DFT results

hydroxylated monoclinic ZrO2 (-111) facet with 4.5 μ-OH groups per nm², F atom (bonded to C; one of 7 alike) of intact adsorbed octafluorocyclobutane, at a coverage of 0.75/nm²; r2SCAN+rVV10; d(F–C): 1.34 Å; vertical position with respect to the top non-H surface atom prior to adsorption: 3.8 Å
ordered Ga0.5Al0.5Sb in No. 115, substitutional Ru impurity at the Ga site (Ru_Ga), atomically ordered alloy; DD-RSH-CAM (remark: spin-orbit coupling matters here, and is left out; less sure for a partly filled d or f shell; a charge may not be stable); (-/2-) thermodynamic transition level above the valence band edge: 0.97 eV; (-/2-) thermodynamic transition level below the conduction band edge: 0.20 eV